{"formula": "amorphous phase of CaMgSi2O6", "case": "reaction Ca-O + NH3 → Ca-NH2 + H-O of one molecule with one Ca-O bond, for one 2.38 Å bond chosen for a low-energy transition state, attacked Ca bonded to 5 O, leaving O bonded to 1 Si and 3 Ca at 112°, 118° and 136° to that bond", "xc": "r2SCAN+rVV10", "remark": "a learned potential made the glass", "theoretical zone-center band gap of the bare supercell before adding the molecule [eV]": 4.73, "theoretical zone-center band gap of the supercell with the intact molecule next to the reaction site [eV]": 4.72, "theoretical zone-center band gap of the transition-state supercell [eV]": 3.55, "theoretical band gap Eg of the simulation cell (Γ point, product) [eV]": 3.76}
{"formula": "RuSi", "sg": "Pm-3m", "case": "Ti migration by the vacancy mechanism, on Ru's site, paired with a vacancy of Ru", "xc": "PBEsol on r2SCAN geometries", "remark": "not checked against measurements; an upper bound; sensitive to the numerical settings; activation energies built on it missed their lab check", "Em (3D) [eV]": 3.63, "highest saddle-point energy for solute jumps, relative to the most stable solute–vacancy pair [eV]": 1.88}
{"formula": "cubic Al1 Os1", "sg": "Pm-3m", "case": "indium diffusing by the vacancy mechanism, substitutional on the Al site, paired with an Al vacancy, chemical potentials limited by the elemental phases or spontaneous vacancy formation, competing compounds neglected", "xc": "PBEsol on r2SCAN geometries", "remark": "the same calculation in r2SCAN missed its lab check; an upper bound; diffusion in real samples may be far faster", "activation energy of diffusion with equilibrium vacancies, Os-rich [eV]": 5.91, "activation energy of diffusion with equilibrium vacancies, Al-rich [eV]": 6.62}
{"formula": "amorphous phase of In-Ga-Zn-O with 1:3:6 cation stoichiometry", "case": "O atom (bonded to 1 In, 1 Ga and 2 Zn; to 1 In, 1 Ga and 1 Zn without the defect; 3.65 Å from the defect) at an O vacancy with one H 3.6 Å away (charge -1; as H on metal; the missing O was bonded to 4 Zn; the metals nearest to the vacant site are Zn at 1.6 Å, In at 1.6 Å, Zn at 1.9 Å, Zn at 3.3 Å and Zn at 3.5 Å)", "xc": "HSE06 on r2SCAN geometries", "remark": "such values missed their lab check; a learned potential made the glass; metals trap two of the electrons, and in HSE06 such forms are almost never as stable as charge +1", "¹⁷O C_Q [MHz]": 3.03}
{"formula": "hexagonal 2H-WS2 (P63/mmc) with S sites 2.08% occupied by F (7.7×10²⁰ dopants/cm³)", "case": "bulk layered host, neutral dopants in periodic supercell geometry, lattice held at undoped r2SCAN+rVV10 values, site sym. m, w/o SOC", "xc": "LAK on r2SCAN+rVV10 geometries", "remark": "not checked against measurements; another form is close in energy, and other methods may prefer it", "F character of the CBM [%]": 0.7, "conduction-band-edge spin splitting ΔEc (minority − majority) [eV]": -0.006}
{"formula": "amorphous phase of In-Ga-Zn-O with 1:4:1 cation stoichiometry", "case": "Ga atom (bonded to 5 O; to 6 O without the defect; 2.21 Å from the defect) at an O vacancy holding two H (charge +2; as one H on metal and a hydroxyl; the missing O was bonded to 1 In, 1 Ga and 2 Zn; nearest metals Zn at 1.9 Å, Zn at 2.0 Å, Ga at 2.2 Å, In at 2.4 Å and Ga at 3.5 Å)", "xc": "LAK on r2SCAN geometries", "remark": "such values missed their lab check; a learned potential made the glass; the structure isn't a minimum in HSE06", "⁷¹Ga quadrupolar coupling constant C_Q [MHz]": 8.4}
{"formula": "a-GaZnO (Ga:Zn = 1:1)", "case": "O atom (bonded to 2 Ga and 2 Zn at 1.88 to 2.12 Å), pristine structure from quench run 6", "xc": "LAK on r2SCAN geometries", "remark": "such values missed their lab check; a learned potential made the glass", "¹⁷O C_Q [MHz]": 2.86}
{"formula": "a 3-atom Cu cluster on bare Ge(100), with buckled dimers (p(2×2))", "case": "lowest form found, unreacted with the surface", "xc": "r2SCAN+rVV10", "remark": "this method missed its lab check; an atom lies within the surface; may include a change of the surface itself; includes the cost of raising sunken adatoms to the surface", "average adatom–adatom binding energy per atom of the cluster, isolated-adatom reference (positive = attractive) [eV]": -0.11, "dissociation energy for loss of one atom as an isolated adatom [eV]": -0.32}
{"formula": "amorphous phase of In-Ga-Zn-O with 3:1:2 cation stoichiometry", "case": "In atom (bonded to 6 O; 3.95 Å from the defect) at interstitial H (charge +1; as a hydroxyl; nearest metals Zn at 2.4 Å, In at 2.5 Å, Zn at 2.7 Å, In at 2.8 Å and Ga at 2.8 Å)", "xc": "r2SCAN", "remark": "not checked against measurements; a learned potential made the glass; without the cell's charged background, about 0.2 eV higher per unit of positive charge; with the core hole its sign may differ", "initial-state contribution to the In 1s binding energy shift from the average over In atoms in the defect-free film [eV]": 0.10, "initial-state contribution to the In 1s binding energy shift, referenced to the same atom with no defect present [eV]": 0.04}
{"formula": "the reaction NH3* → NH2* + H* on Mo(110) precovered with 1.7 acac per nm²", "case": "1.75 nm² cell, acac: acetylacetonate", "xc": "rev-vdW-DF2", "remark": "this method missed its lab check on clean surfaces' barriers; the search may have missed a lower arrangement of the layer; any barrier to entering the layer is left out", "energy of the activated complex relative to the reactant in the gas phase [eV]": -0.24}
{"formula": "a shorted capacitor of polar (Pca21) ZrO2 (001) between Au(111) electrodes", "case": "8 cation planes thick, fcc Au strained to fit the film, abrupt single-domain model, polarization counted from cubic fluorite", "xc": "r2SCAN+rVV10", "remark": "not checked against measurements; an electrode reconstructed", "bulk-normalized out-of-plane polarization at the film's midplane [%]": 104}
{"formula": "diffusion of the pair of substitutional Ti and a vacancy on Al sites in bulk CsCl-type RhAl", "xc": "r2SCAN", "remark": "not checked against measurements", "diffusion barrier [eV]": 2.90}
{"formula": "2H-MoSe2", "case": "Fe_Mo center", "xc": "DD-RSH-CAM", "remark": "this method missed its lab check", "highest stable charge state [e]": 0.00}
{"formula": "cubic Al1 Co1", "sg": "Pm-3m", "case": "Br_i center, Br at its preferred site, with 4 Co and 2 Al in its coordination shell", "xc": "r2SCAN", "remark": "run without spin, though r2SCAN would give the crystal moments", "energy quantum of the softest of the three localised bromine vibrations with the host held fixed [meV]": 30, "energy quantum of the second-highest of the three localised bromine vibrations with the host held fixed [meV]": 37, "highest vibrational mode energy ħω of Br (host atoms fixed) [meV]": 40}
{"formula": "rutile (TiO2)", "case": "Mg_Ti-v_O, charge -1, spin 1/2, about C1 symmetry, nucleus: Ti with 6 O at 1.92 to 2.00 Å, 3.58 Å from the atom with the most spin, mean of 2 alike", "xc": "HSE06", "N↑ − N↓ in the atom's Voronoi cell [electrons]": 0.015, "local s-channel spin population (PAW-sphere projection) [electrons]": 0.001, "p contribution to the site's PAW-sphere spin magnetisation [electrons]": 0.001, "Nd↑ − Nd↓ in the atom's PAW sphere [electrons]": 0.015}
{"formula": "Dy2O3", "sg": "Ia-3", "case": "interstitial Au", "xc": "DD-RSH-CAM", "remark": "a lower state may be missing; the carriers may be the host's own; a charge may not be stable; this method missed its lab check on levels", "ZPL position for electron capture by a center of charge +2 [eV]": 4.66, "structural relaxation energy after a defect of charge +2 captures an electron [eV]": 1.65, "peak photon energy emitted if electron capture by the +2 charge state is radiative [eV]": 3.01, "luminescence band width at 300 K for capture of an electron by the defect with charge +2 [eV]": 0.80}
{"formula": "bare, unpassivated (111) Cu2O", "case": "surface O atom (bonded to 3 Cu, and to B of the adsorbate; 0.1 Å below the adsorbate-free surface's top heavy atom) beside reacted B2H6 (rearranged), surface coverage 0.81 nm⁻²", "xc": "r2SCAN on r2SCAN+rVV10 geometries", "remark": "another termination may be more stable; the surface is metastable, as it has a lower form; includes a rearrangement of the slab; other products may be lower", "O Bader charge (ground state) [e]": -1.31, "Bader charge of O with the core hole (hole charge included) [e]": -0.85}
{"formula": "hydroxylated monoclinic HfO2(001), with 7.6 bridging OH per nm², then modified (added HCl: 5.7 per nm²)", "case": "recoil ejection of H2O from the surface, kick along the outward normal to the group H2O as a whole, which has 1 O-Hf bond to the surface and whose O lies 1.14 Å below the highest atom, 1.06 nm² cell at 0 K, one trajectory after a recoil of 1.915 eV", "xc": "r2SCAN molecular dynamics", "remark": "may be off, as the trajectory didn't conserve energy well", "local moment μ(H2O) (within atomic spheres, t = 11.8 fs) [μ_B]": 0.00, "local moment μ(H2O) (within atomic spheres, t = 26.8 fs) [μ_B]": 0.00, "local moment μ(H2O) (within atomic spheres, t = 43.3 fs) [μ_B]": 0.00, "local moment μ(H2O) (within atomic spheres, t = 64.3 fs) [μ_B]": 0.00, "local moment μ(H2O) (within atomic spheres, t = 89.8 fs) [μ_B]": 0.00}
{"formula": "Ge at the Σ13 (320)[001] symmetric tilt grain boundary in fcc Cu", "case": "substituting for Cu 1.7 Å from the boundary plane, one solute atom per 0.69 nm²", "xc": "r2SCAN", "remark": "this method missed its lab check", "solute binding energy relative to a substitutional site in bulk Cu, negative if bound [eV]": -0.18}
{"formula": "dissociation of adsorbed N2O into adsorbed N2 and O on O-precovered Rh(111) (9.9 O atoms per nm²)", "case": "A = 1.01 nm²", "xc": "harmonic transition-state theory on optB88-vdW//rev-vdW-DF2", "remark": "the same calculation in rev-vdW-DF2 missed its lab check on clean surfaces' barriers; the layer rearranges into a higher form than its reference, and a lower one may exist; the barrier may be far too high, as the path may not begin at the reactant's lowest pose; the search may have missed a lower arrangement of the layer", "log₁₀(k_−1/s⁻¹), reverse step, per site with θ = 1 for each reacting adsorbate, T = 300 °C": -9.8}
{"formula": "tetragonal SrTiO3", "sg": "I4/mcm", "case": "vanadium (V, which isn't a vacancy) on Ti's site, charge -1, spin 1, about C1 symmetry, nucleus: O with 1 Ti at 1.93 Å, 1 V at 1.96 Å and 4 Sr at 2.68 to 2.81 Å, 1.96 Å from the atom with the most spin", "xc": "DD-PBE0 on HSE06 geometries", "remark": "some of the distortion may be the host's own", "isotropic ¹⁷O hyperfine constant A_iso [MHz]": 3.20, "¹⁷O anisotropic HFCC A_aniso (A∥ = A_iso + 2A_aniso) [MHz]": -1.66, "¹⁷O quadrupolar coupling constant CQ [MHz]": -1.34, "N↑ − N↓ in the atom's Voronoi cell [electrons]": 0.011}
{"formula": "zinc-blende AlSb", "case": "Mg_i center, BTE-RTA, T = 300 K, q = +2, n_def = 1e20 cm⁻³, carrier-phonon scattering not included", "xc": "r2SCAN + T-matrix and Boltzmann transport", "remark": "this method missed its lab check on dopants that give free carriers; the defect's scattering is probably a little low", "phonon frequency at 50% cumulative lattice thermal conductivity [THz]": 1.3, "phonon mean-free-path threshold below which 50% of heat conduction occurs [nm]": 400}
{"formula": "reaction Ru(cymene)(tmm)* → Ru(CH2C(CH)CH2)(cymene)* + H* on Ru(0001) precovered with 5.0 O per nm²", "case": "1.59 nm² cell, cymene: p-cymene, tmm: trimethylenemethane", "xc": "rev-vdW-DF2", "remark": "this method missed its lab check on clean surfaces' barriers; the barrier may be too low, as DFT didn't follow the whole path; any barrier to entering the layer is left out", "energy of the activated complex relative to the reactant in the gas phase [eV]": -0.94}
{"formula": "hydroxylated (1-102) surface of α-Al2O3 with OH coverages of 4.1 nm⁻² (terminal) and 4.1 nm⁻² (bridging)", "case": "surface Al atom (bonded to 6 O; 1.6 Å below the adsorbate-free surface's top heavy atom) beside reacted HF (split into F (on Al) and H (on O)), surface coverage 0.82 nm⁻²", "xc": "PBEsol ΔSCF on r2SCAN+rVV10 geometries", "remark": "its lab check passed, but had no case like this; other products may be lower", "Al 2p3/2 relative binding energy (substrate line set to zero) [eV]": 0.24}